DFT results

HSE gives C on N's site next to a vacancy of N in wurtzite AlN [P63mc] (charge +1, spin 1/2, about Cs symmetry, nucleus: Al with 2 N at 1.84 Å and 1 C at 1.85 Å, 3.47 Å from the atom with the most spin) (remark: the isotropic part lacks core polarization) an a_iso(²⁷Al) of -21.7 MHz and a ²⁷Al dipolar hyperfine coupling b (A_∥ = a_iso + 2b) of 3.86 MHz.